Calculated properties

With PET-OMat-S (machine-learned potential), we obtain for PtPd2Tl (space group P4/mmm, #123) a formation energy of -0.14 eV per atom.